Calculated properties

* bilayer with ZnPS$_3$ on top of PbI$_2$: r²SCAN+rVV10 interface dipole 0.002 eV